{"compound": "In3Ga4AsSb6", "space_group": "Cm", "system": "Ge substituting for Sb (site 1 of 6), 1 in 18", "method": "DFT (PBEsol)", "substitution energy E_sub [eV]": 0.39}
{"compound": "In4P2AsSb", "space_group": "Cm, No. 8", "system": "substitutional selenium impurity at the arsenic site (site 2 of 2), 1-in-4 replacement", "method": "DFT (LDA)", "remark": "doubtful: it includes the strain energy of another functional's geometry", "substitution energy E_sub [eV]": -0.12}
{"compound": "niobium tetratelluride (NbTe4)", "space_group": "C2/c, No. 15", "system": "substitutional calcium impurity at the niobium site, 1-in-6 replacement", "method": "DFT (PBEsol)", "remark": "doubtful", "substitution energy E_sub [eV]": -0.43}
{"compound": "Pt2B", "space_group": "P6_3/mmc, No. 194", "system": "substitutional silver impurity at the platinum site, 1-in-16 replacement", "method": "DFT (r2SCAN)", "substitution energy E_sub [eV]": 0.54}
{"compound": "thortveitite-type indium pyrosilicate", "system": "substitutional rhodium impurity at the silicon site, 1-in-6 replacement", "method": "DFT (PBEsol)", "substitution energy E_sub [eV]": 8.43}
{"compound": "delta′-dititanium nitride", "system": "substitutional germanium impurity at the titanium site, 1-in-20 replacement", "method": "DFT (PBEsol)", "substitution energy E_sub [eV]": 3.55}
{"compound": "MgCu2SiS4", "space_group": "Pmn21", "system": "Ag substituting for Mg, 1 in 4", "method": "hybrid DFT (HSE06)", "remark": "doubtful: it includes the strain energy of another functional's geometry", "substitution energy E_sub [eV]": 3.45}
{"compound": "SnNbK2O6", "space_group": "Fm-3m, No. 225", "system": "substitutional tantalum impurity at the niobium site, 1-in-4 replacement", "method": "DFT (r2SCAN)", "remark": "doubtful", "substitution energy E_sub [eV]": -0.75}
{"compound": "Ba2LaNbO6", "space_group": "C2/m", "system": "Ga substituting for Nb, 1 in 4", "method": "hybrid DFT (HSE06)", "substitution energy E_sub [eV]": 9.14}
{"compound": "Ti3Co4Zn", "space_group": "R-3m", "system": "Mn substituting for Ti (14-fold site), 1 in 12", "method": "DFT (r2SCAN)", "remark": "doubtful", "substitution energy E_sub [eV]": 0.58}
{"compound": "In3B3P5As", "space_group": "P3m1", "system": "Si substituting for B (next to 3 As and 1 P), 1 in 9", "method": "DFT (r2SCAN)", "substitution energy E_sub [eV]": -0.29}
{"compound": "Ga3AlP4", "space_group": "C2221", "system": "Si substituting for Ga (site 1 of 2), 1 in 12", "method": "DFT (PBEsol)", "substitution energy E_sub [eV]": 1.32}
{"compound": "BaSe2S", "space_group": "P-42_1m, No. 113", "system": "substitutional calcium impurity at the barium site, 1-in-8 replacement", "method": "SCAN+rVV10", "remark": "doubtful: it includes the strain energy of another functional's geometry", "substitution energy E_sub [eV]": 0.95}
{"compound": "Sn2ZnMgAs4", "space_group": "I-4, No. 82", "system": "substitutional lead impurity at the tin site (site 1 of 2), 1-in-10 replacement", "method": "hybrid DFT (HSE06)", "substitution energy E_sub [eV]": 0.67}
{"compound": "BiCa4Te2I", "space_group": "I4/mmm, No. 139", "system": "substitutional germanium impurity at the bismuth site, 1-in-4 replacement", "method": "DFT (PBEsol)", "remark": "doubtful", "substitution energy E_sub [eV]": 1.51}
{"compound": "RhTi2C", "space_group": "R-3m, No. 166", "system": "substitutional boron impurity at the carbon site, 1-in-7 replacement", "method": "DFT (PBEsol)", "substitution energy E_sub [eV]": 1.37}
{"compound": "RuMoNb3", "space_group": "C2/c, No. 15", "system": "substitutional tungsten impurity at the molybdenum site, 1-in-6 replacement", "method": "MS1", "remark": "doubtful: it includes the strain energy of another functional's geometry", "substitution energy E_sub [eV]": 0.27}
{"compound": "Sn2RhHf6", "space_group": "P-62m, No. 189", "system": "substitutional scandium impurity at the hafnium site (13-fold site), 1-in-18 replacement", "method": "BLYP", "remark": "doubtful: it includes the strain energy of another functional's geometry", "substitution energy E_sub [eV]": -0.41}
{"compound": "AgBS2", "space_group": "R3c, No. 161", "system": "substitutional antimony impurity at the sulfur site (4-fold site), 1-in-12 replacement", "method": "PET-MAD-S 1.6 (machine-learned potential)", "substitution energy E_sub [eV]": 2.38}
{"compound": "Al7AgCa2", "space_group": "P4mm, No. 99", "system": "substitutional lithium impurity at the silver site, 1-in-4 replacement", "method": "DFT (LDA)", "remark": "doubtful: it includes the strain energy of another functional's geometry", "substitution energy E_sub [eV]": 0.66}
{"compound": "ScAl2B3N6", "space_group": "Cm", "system": "Sn substituting for Al (site 2 of 2), 1 in 6", "method": "DFT (r2SCAN)", "substitution energy E_sub [eV]": 6.40}
{"compound": "SnRh3", "space_group": "I4/mmm, No. 139", "system": "substitutional bismuth impurity at the tin site, 1-in-8 replacement", "method": "PET-OMat-S (machine-learned potential)", "substitution energy E_sub [eV]": 1.37}
{"compound": "Ga2In3N5", "space_group": "I-4m2, No. 119", "system": "substitutional aluminum impurity at the gallium site, 1-in-10 replacement", "method": "hybrid DFT (HSE06)", "substitution energy E_sub [eV]": -1.76}
{"compound": "Ca3Pd9B2Sn", "space_group": "P-3m1, No. 164", "system": "substitutional sodium impurity at the calcium site (12-fold site), 1-in-6 replacement", "method": "WC", "remark": "doubtful: it includes the strain energy of another functional's geometry", "substitution energy E_sub [eV]": 1.93}
{"compound": "YLiFr2At6", "space_group": "Fm-3m, No. 225", "system": "substitutional selenium impurity at the astatine site, 1-in-24 replacement", "method": "DFT (r2SCAN)", "remark": "doubtful", "substitution energy E_sub [eV]": 1.76}
{"compound": "Ge5Si11", "space_group": "Cm, No. 8", "system": "substitutional lead impurity at the silicon site (site 11 of 11), 1-in-22 replacement", "method": "DFT (r2SCAN)", "substitution energy E_sub [eV]": 1.31}
{"compound": "Hf2TaS4Se2", "space_group": "P3m1", "system": "Y substituting for Ta, 1 in 4", "method": "r2SCAN+rVV10", "substitution energy E_sub [eV]": -2.82}
{"compound": "caesium tellurite (Cs2TeO3)", "space_group": "P3, No. 143", "system": "substitutional bismuth impurity at the tellurium site, 1-in-6 replacement", "method": "hybrid DFT (HSE06)", "remark": "doubtful: it includes the strain energy of another functional's geometry", "substitution energy E_sub [eV]": 2.55}
{"compound": "Al3Ga2P5", "space_group": "C2, No. 5", "system": "substitutional silicon impurity at the aluminum site (site 2 of 2), 1-in-9 replacement", "method": "hybrid DFT (HSE06)", "remark": "doubtful: it includes the strain energy of another functional's geometry", "substitution energy E_sub [eV]": 2.21}
{"compound": "Ti5GeSi2", "space_group": "Fmmm, No. 69", "system": "substitutional tin impurity at the silicon site, 1-in-8 replacement", "method": "DFT (PBEsol)", "substitution energy E_sub [eV]": 1.87}
{"compound": "ZnMoNb2", "space_group": "P4/mmm, No. 123", "system": "substitutional titanium impurity at the niobium site, 1-in-16 replacement", "method": "PET-MAD-S 1.6 (machine-learned potential)", "substitution energy E_sub [eV]": -0.41}
{"compound": "BeAg2SnSe4", "space_group": "I-42m", "system": "Cu substituting for Be, 1 in 4", "method": "DFT (r2SCAN)", "substitution energy E_sub [eV]": 1.26}